Calculated properties

| compound | symmetry | theory | color coordinate L* | CIELAB a* | CIELAB b* | C* (CIELAB color) |
|---|---|---|---|---|---|---|
| Lu2Ir2O7 | Fd-3m | DFT-r2SCAN | 45 | -2 | -8 | 9 |